Computed values

r2SCAN+rVV10 predicts that sphalerite-structure AlN:(Sr,Hf) with 8.33 at.% Sr and 8.33 at.% Hf relative to all cations (stress-free, one quasi-random Al40Sr4Hf4N48 cell) has an effective coordination number of nitrogen of 3.7 and a mean bond distance of N to its bonded neighbours of 1.918 angstrom.

r2SCAN+rVV10 gives rs-GaN with 37.5 cation% Mg and 12.5 cation% W (stress-free, one quasi-random Ga24Mg18W6N48 cell) an effective coordination number of nitrogen of 5.4 and a mean bond distance of N to its bonded neighbours of 2.111 angstrom.

r2SCAN+rVV10 predicts that AlN in the flat-layer P6_3/mmc-type hexagonal structure (planarity imposed), with Ca on 8.33% and Sn on 8.33% of cation sites (stress-free, one quasi-random Al40Ca4Sn4N48 cell) has an effective coordination number of nitrogen of 4.3 and a mean bond distance of N to its bonded neighbours of 1.978 angstrom.

r2SCAN+rVV10 gives Y-doped layered hexagonal Al0.67Sc0.33N (16.7% of cation sites, layers held flat) (clamped to the wurtzite phase's (0001) plane at +1% biaxial strain, one quasi-random Al24Sc16Y8N48 cell) an effective coordination number of nitrogen of 3.8 and a mean bond distance of N to its bonded neighbours of 2.001 angstrom.